Crystal & Space group & Method & Result \\
\hline
tetragonal BaPdCuSi$_{2}$ & I$\bar{4}$m2 & r2SCAN & elastic stiffness constant C$_{11}$ 149 GPa; elastic stiffness constant C$_{12}$ 54.7 GPa; elastic stiffness constant C$_{13}$ 63.2 GPa; elastic stiffness constant C$_{33}$ 56.0 GPa; elastic stiffness constant C$_{44}$ 49.6 GPa; elastic stiffness constant C$_{66}$ 34.9 GPa \\
orthorhombic Mn$_{2}$TeSe$_{2}$ & Immm & r2SCAN & elastic stiffness constant C$_{11}$ 83.6 GPa; elastic stiffness constant C$_{12}$ 24.3 GPa; elastic stiffness constant C$_{13}$ 26.9 GPa; elastic stiffness constant C$_{22}$ 116 GPa; elastic stiffness constant C$_{23}$ 27.5 GPa; elastic stiffness constant C$_{33}$ 48.4 GPa \\
triclinic Na$_{4}$P$_{4}$O$_{12}$·4H$_{2}$O & P$\bar{1}$ & r2SCAN & elastic stiffness constant C$_{45}$ -0.2 GPa; elastic stiffness constant C$_{46}$ -1.6 GPa; elastic stiffness constant C$_{56}$ -0.3 GPa \\
orthorhombic Hf$_{2}$Ni$_{3}$Pt$_{3}$ & Pmmm & r2SCAN & elastic stiffness constant C$_{44}$ 115 GPa; elastic stiffness constant C$_{55}$ 123 GPa; elastic stiffness constant C$_{66}$ 134 GPa \\
orthorhombic KHg$_{2}$ & Imma & r2SCAN & elastic stiffness constant C$_{11}$ 26.6 GPa; elastic stiffness constant C$_{12}$ 10.0 GPa; elastic stiffness constant C$_{13}$ 17.0 GPa; elastic stiffness constant C$_{22}$ 20.7 GPa; elastic stiffness constant C$_{23}$ 12.2 GPa; elastic stiffness constant C$_{33}$ 21.5 GPa \\
orthorhombic Sc$_{4}$C$_{2}$P & Cmcm & r2SCAN & elastic stiffness constant C$_{11}$ 264 GPa; elastic stiffness constant C$_{12}$ 68.9 GPa; elastic stiffness constant C$_{13}$ 65.5 GPa; elastic stiffness constant C$_{22}$ 210 GPa; elastic stiffness constant C$_{23}$ 85.7 GPa; elastic stiffness constant C$_{33}$ 221 GPa \\
rhombohedral ZnZr$_{4}$S$_{8}$ & R$\bar{3}$m & r2SCAN & elastic stiffness constant C$_{11}$ 133 GPa; elastic stiffness constant C$_{12}$ 39.3 GPa; elastic stiffness constant C$_{13}$ 14.8 GPa; elastic stiffness constant C$_{33}$ 55.6 GPa; elastic stiffness constant C$_{44}$ 12.1 GPa; elastic stiffness constant C$_{14}$ 1.0 GPa \\
orthorhombic FePdPt$_{2}$O$_{6}$ & Cmmm & r²SCAN+U & elastic stiffness constant C$_{44}$ 33.6 GPa; elastic stiffness constant C$_{55}$ 64.3 GPa; elastic stiffness constant C$_{66}$ 110 GPa \\